First-principles data

crystal	system	method	remark	core-electron binding energy shift ΔCEBE of Zn 2p from the Zn mean in the defect-free film [eV]
low-density a-InGaZnO4 (ρ = 5.24 g/cm³)	Zn atom (neighbours O at 1.99, 2.03, 2.08 and 2.09 Å; H at 1.83 Å; nearest metal Zn at 2.93 Å; 1.83 Å from the defect) at interstitial H (charge -1; as H on metal; nearest metals Zn at 1.8 Å, In at 1.9 Å, Zn at 2.7 Å, Ga at 2.7 Å and In at 2.8 Å)	r2SCAN ΔSCF	not checked against measurements; a learned potential made the glass; usually not the lowest form at this charge; includes a lasting rearrangement of the glass; without the cell's charged background, about 0.2 eV higher per unit of positive charge	-0.37